r2SCAN gives Np3PN6 (Cmc21) a net spin moment (with spin-orbit coupling) of 7.61 μB per formula unit. r2SCAN gives Cs9Tl4O3 (I23) a net spin moment (with spin-orbit coupling) of 0.00 μB per formula unit. r2SCAN gives HfNi9Ga2 (P4/mmm) a net spin moment (with spin-orbit coupling) of 1.41 μB per formula unit. r2SCAN predicts that Zr12Co6Sb (Im-3) has a net spin moment (with spin-orbit coupling) of 1.50 μB per formula unit. r2SCAN+U gives Ba3PaV2O9 (Cm) a net spin moment (with spin-orbit coupling) of 3.00 μB per formula unit. r2SCAN predicts that Ca2Ni3Pt (R-3m) has a net spin moment (with spin-orbit coupling) of 0.13 μB per formula unit. r2SCAN predicts that Sc6NiTe2 (P-62m) has a net spin moment (with spin-orbit coupling) of 0.93 μB per formula unit. r2SCAN gives Sc6SbO12 (R-3) a net spin moment (with spin-orbit coupling) of 1.00 μB per formula unit.